Simulation summary

[DFT-r2SCAN] W-site S at the commensurate tetragonal WSi₂(110)/TiN(111) heterointerface, Ti-terminated on the TiN side, one solute atom per 0.71 nm², matched at 4:9 surface cells, rotated by 0.2°, TiN strained by 1.2% and 0.4% (remark: not checked against measurements; an idealized interface, with no sites tried inside the TiN; the conductor would break within itself first): free-surface segregation energy from a substitutional site in bulk WSi2 (negative if bound) (solute on the WSi2 fracture surface) = -6.70 eV
[DFT-r2SCAN] Cl replacing Si at the coincidence heterointerface of the tetragonal polymorph of WSi₂, (110) face, and the Ta-terminated (0001) face of WC-prototype TaN, one solute atom per 0.71 nm², matched at 4:9 surface cells, rotated by 0.2°, TaN strained by 3.1% and 2.3% (remark: not checked against measurements; an idealized interface, with no sites tried inside the TaN; the host has moments that may be an artifact; the conductor would break within itself first): free-surface segregation energy from a substitutional site in bulk WSi2 (negative if bound) (solute on the TaN fracture surface) = -6.84 eV